DFT-HSE06 gives Ca23 Hf4 Mo1 O32 [Cmmm] a calculated energy band gap of 1.57 eV.
DFT-HSE06 gives Bi3TaO7 [C2221] a calculated energy band gap of 3.40 eV.